Computed values

crystal	space group	theory	result
ordered NaSr₀.₅Ca₀.₅Cl₃	R3	r²SCAN+rVV10	mean Bader charge (Na) 0.88 e; mean Bader charge (Sr) 1.63 e; mean Bader charge (Ca) 1.61 e; mean Bader charge (Cl) -0.83 e
ordered Zr₀.₅Ti₀.₅Zn	P4/mmm	r2SCAN meta-GGA	mean Bader charge (Zr) 1.06 e; mean Bader charge (Ti) 1.10 e; mean Bader charge (Zn) -1.08 e
LiGa(SO4)2	C2/m	r2SCAN meta-GGA	mean Bader charge (Li) 0.93 e; mean Bader charge (Ga) 2.14 e; mean Bader charge (S) 4.11 e; mean Bader charge (O) -1.41 e
Ba₆ZnIn₃	P2₁/m	r2SCAN meta-GGA	mean Bader charge (Ba) 0.96 e; mean Bader charge (Zn) -1.47 e; mean Bader charge (In) -1.43 e